Simulation summary

## Ni$_2$Al$_3$(01-11) slab (P-3m1, trigonal), outer planes as cut: Ni/Al/Al/Ni at depths of 0.0/0.4/1.4/1.8 Å, axes: 4.0 × 4.0 × 4.9 Å
rev-vdW-DF2 results
remark: not checked against measurements
surface formation energy (at mid-range chemical potentials): 2.54 J/m2
surface formation energy (Al-poor limit): 2.47 J/m2
surface formation energy (Al-rich limit): 2.61 J/m2

## [Ru(NH$_3$)$_5$(H$_2$O)]2+ in water, octahedral, S = 0
ωB97M-V/SMD//B3LYP-D4 with 12 explicit outer waters results
net intrinsic atomic orbital charge of the outer-sphere water molecules: 0.23 e

## H interstitial in amorphous In-Ga-O (In:Ga = 1:1), defect charge -1, H bridging Ga and In at 1.69 and 2.03 Å respectively, H to nearest O 2.48 Å
r²SCAN results
remark: a learned potential made the glass; this method's wavenumbers just missed their lab check
frequency of the highest harmonic H mode: 1571 cm⁻¹
Bader atomic charge of H: -0.49 e

## the reaction MoOCl4(g) + 11/4 SiH3CH3(g) → MoSi2(s) + 3/4 SiCl4(g) + CO(g) + 17/4 H2(g) + 7/4 CH4(g) + HCl(g)
optB88-vdW//rev-vdW-DF2 results
remark: this method missed its lab check, putting depositions too far uphill
reaction energy without zero-point or thermal corrections: -0.70 eV
reaction free energy at 200 °C with each gas at 1 bar: -3.59 eV
reaction free energy at 300 °C with each gas at 1 bar: -4.12 eV
reaction free energy at 400 °C with each gas at 1 bar: -4.66 eV

## aqueous conversion of [CeF(OH)(H2O)5]⁺ (distorted capped trigonal prismatic, doublet) to [CeF(OH)(H2O)3]⁺ (trigonal bipyramidal, doublet), atom balance closed with H2O(liq)
r2SCAN-D4/SMD//B3LYP-D4 with no outer waters results
remark: not checked against measurements; Ce's f orbital was held fixed, which can move it by several kJ/mol
standard Gibbs free energy change at 25 °C: -3.2 kJ mol⁻¹

## dissociation of an isolated NSi$_2$H$_6$ molecule into SiH$_3$NSiH$_2$ and H⁻ upon capture of a free electron, parent molecule: disilylaminyl radical
B2GP-PLYP-D3(BJ)//ωB97X-D3(BJ) results
remark: not checked against measurements
thermochemical threshold at 0 K: 1.09 eV

## gaseous SnCl3(NH2), name: amidotrichlorotin
CCSD(T)//ωB97X-D3(BJ) results
remark: not checked against measurements
first vertical ionization energy: 10.77 eV
IP_ad: 9.76 eV
VEA: 0.63 eV
electron affinity E(optimized neutral) − E(optimized anion): 1.94 eV
vertical detachment energy of the anion: 3.49 eV

## amorphous Al2O3 on amorphous SiO2, Si atom (bonded to 4 O at 1.58 to 1.78 Å; 2.9 Å from the defect's centre; 0.5 Å into the amorphous SiO2 from the interface) at an O vacancy (charge +2; 1.7 Å into the amorphous SiO2 from the interface) in a stack
PBEsol ΔSCF on HSE06 geometries results
remark: atoms' shifts narrowly missed their lab check; one small model of the interface; atoms move off their sites; not converged with the cell's size; the frozen core made Si's shifts 12% too large in test molecules
Si 2p chemical shift relative to the same atom in the absence of the defect: 1.81 eV
initial-state contribution to the Si 2p core-level shift relative to the same atom without the defect: 1.87 eV
core-hole screening contribution to the Si 2p shift with respect to the same atom in the absence of the defect: -0.06 eV

## amorphous InGaZnO4 of low density (5.53 g/cm³), O atom (bonded to 1 In, 1 Ga and 1 Zn; 2.68 Å from the defect) at an O vacancy holding one H (charge -1; as H on metal; the missing O was bonded to 1 In, 1 Ga and 2 Zn; nearest metals Ga at 1.9 Å, Zn at 2.0 Å, In at 2.2 Å, Zn at 2.7 Å and Ga at 3.5 Å)
r²SCAN results
remark: not checked against measurements; a learned potential made the glass; it may ionize in a larger cell; metals trap two of the electrons, and in HSE06 such forms are almost never as stable as charge +1; without the cell's charged background, about 0.2 eV higher per unit of positive charge; with the core hole its sign may differ
O 1s XPS binding energy shift (initial-state approximation) referenced to the mean of all O sites in the defect-free film: -0.29 eV
initial-state ΔBE(O 1s) vs. the same atom without the defect: -0.05 eV

## Sb atom inserted into amorphous Si$_2$N$_2$O, charge state +2, averaged over the lowest-energy site in each cell
r²SCAN results
remark: a learned potential made the glass; the guest binds to a flaw of the glass in some cells
QTAIM charge of Sb: 1.31 e
total magnetic moment: 1 μ_B

## Si$_2$N$_2$O in the amorphous state, reaction Si-N + H2O → Si-OH + H-N of one molecule with one Si-N bond, attack on the Si of an SiN4 unit at one 1.88 Å bond chosen for a low saddle point, leaving N shared by 3 Si at 89° and 156° to that bond
PBE0-D3(BJ) on r2SCAN+rVV10 geometries results
remark: barely checked against measurements; a learned potential made the glass; other bonds change too; probably about 0.2 eV too low, to judge by coupled cluster on molecules
transition-state energy relative to the gas-phase molecule and pristine glass: 0.02 eV
E$_{TS}$ − E(lowest state of the molecule beside the bond): 0.10 eV

## gas-phase reaction BH2F → BHF + H
CCSD(T)//PBE0-D3(BJ) results
remark: not checked against measurements
bond dissociation enthalpy at 298 K: 438.0 kJ mol⁻¹